DFT results

compound & space group & method & volume per atom [Å3/atom] \\
\hline
InAlBP₃ & Cm & r2SCAN & 18.6 \\